First-principles data

We ran rVV10 on trigonal Hf2Se3Te (P3m1) ([1-100] axis strained uniaxially by -2.25%) and found that its minimum optical phonon frequency ω_min at the Γ point (imaginary modes negative) is 20.39 1/cm.
We ran PBEsol on HfHgCu4 (F-43m) and found that its bulk elastic modulus is 160 GPa.
When triclinic CuAg3Si2Se6 (P1) is calculated with PET-OMat-S (machine-learned potential), the bulk elastic modulus is 50 GPa.
We ran PET-MAD-S 1.6 (machine-learned potential) on trigonal CSi3 (P3m1) and found that its heat of formation is 0.3 eV per atom.
We ran DD-PBE0+SOC on monoclinic HgZn3S2Se2 (Pm) and found that its calculated band-gap energy is 1.7 eV.
When rhombohedral InAlPAs (R3m) (+3% equibiaxial strain in (0001), other strain components zero) is calculated with r2SCAN, the strain energy is 22.50 meV per atom and the average in-plane normal stress (+ tensile, − compressive) is 4.658 GPa.
When hexagonal SrCaOTe (P6_3mc) is calculated with r2SCAN+D3(BJ)-ATM, the harmonic mean of the directional hole effective masses is 0.741 m_e.
When monoclinic MoInOCl4 (C2) is calculated with r2SCANh, the max. atomic spin moment ms is 0.473 Bohr magnetons.
When trigonal TiZrPtSe6 (P312) is calculated with PBEsol, the calculated band-gap energy is 0.3 eV.
We ran HISS+SOC on trigonal SrPbSO6 (P312) (remark: without LO-TO splitting) and found that its highest phonon wavenumber at q = 0 (without LO–TO splitting) is 797 1/cm.
We ran PBEsol on tetragonal Sr3In (P4/mmm) and found that its minimum optical phonon frequency ω_min at the Γ point (imaginary modes negative) is 54.25 1/cm, its ρab (phonon-limited, 300 K) is 38.56 μΩ-cm, its phonon-limited resistivity along the c axis at 300 K is 40.33 μΩ-cm, its λep is 0.314 and its electron mean free path at 300 K is 6.754 nm.
We ran PBEsol on rhombohedral Pb8Si7C (R3m) and found that its volume is 28 Å^3/atom.
We ran PET-OMat-S (machine-learned potential) on orthorhombic PtNiB2 (Pmn2_1) and found that its GH is 57.02 GPa, its E_VRH is 156.4 GPa, its νH is 0.372, its longitudinal sound velocity vl (polycrystalline) is 4.885 km s⁻¹, its aggregate shear-wave velocity VS is 2.206 km s⁻¹ and its ΘD (elastic) is 346.6 K.
We ran r2SCAN on stannite-type copper cobalt tin sulfide (remark: not the ground state) and found that its minimum optical phonon frequency ω_min at the Γ point (imaginary modes negative) is 81.28 1/cm.
We ran LDA on monoclinic BaAu2Sb2 (P2_1/m) and found that its volume is 26 Å^3/atom.
We ran PET-OMAD-S+D3(BJ) (machine-learned potential) on RbKPdBr4 (Pmmm) and found that its bulk elastic modulus is 15 GPa.
We ran HSE06 on MoN (P63/mmc) (+2.4% biaxial strain in the (11-20) plane, other dimensions held) (remark: without LO-TO splitting) and found that its highest phonon wavenumber at q = 0 (without LO–TO splitting) is 583 1/cm.
When orthorhombic SrNi2Si (Pmmn) is calculated with r2SCAN+rVV10, the near-Fermi-level density of states (DOS, window half-width ≈ 0.2 eV) is 0.385 states/eV per atom.
We ran TASK on Ba2RhNbO6 (Fm-3m) and found that its calculated band-gap energy is 1.3 eV.
We ran GW (G0W0 from r2SCAN) on monoclinic Na2LaBiTeS3 (Pm) (+1% [001] uniaxial strain, lateral dimensions fixed) and found that its calculated lowest direct band-gap energy E_dir is 2.958 eV.
When tetragonal Na2RaSiS4 (I-42m) is calculated with r2SCAN+D3(BJ), the static εr is 9.
We ran AM05 on tetragonal YZnSbO (P4/nmm) (remark: doubtful: the gap is so narrow that the bands may be inverted) and found that its effective mass of electrons is 0.83 m_e.
We ran BLYP on cubic TiPdNiGa (F-43m) and found that its near-Fermi-level density of states (DOS, window half-width ≈ 0.2 eV) is 0.844 states/eV per atom and its average vF is 2.852 10⁵ m/s.
When monoclinic HfZrS3Te (Cm) is calculated with rVV10, the calculated band-gap energy is 0.0 eV.
When trigonal In7AlN8 (P3m1) is calculated with PET-OMat-S (machine-learned potential), the volume is 15 Å^3/atom.
We ran HSE06 on orthorhombic BaCdF4 (Cmc2_1) and found that its calculated band-gap energy is 5.8 eV.
When triclinic LaNiO4 (P-1) ([001] axis strained uniaxially by -1%) is calculated with PBEsol, the magnetic moment per atom is 0.2 μB per atom.
We ran r2SCAN+D4 on monoclinic KNa3C4N4 (Pm) and found that its volume is 29 Å^3/atom.
When hexagonal vanadium disilicide (P6_222) (same cell size and shape as HfSi2) is calculated with r2SCAN+rVV10, the near-Fermi-level density of states (DOS, window half-width ≈ 0.2 eV) is 0.619 states/eV per atom.
When TaPd6Zn (P4/mmm) is calculated with PBEsol (remark: without LO-TO splitting), the highest phonon wavenumber at q = 0 (without LO–TO splitting) is 222 1/cm.
We ran LDA on Pb2Sn2S3Se (R-3m) (-4.5% uniaxial strain along [0001]) and found that its strain energy is 8.379 meV per atom and its uniaxial tensile stress (negative in compression) is -2.242 GPa.
We ran HSE06 on monoclinic MgZn2SeTeS (Cm) (remark: doubtful) and found that its harmonic mean of the directional hole effective masses is 0.388 m_e.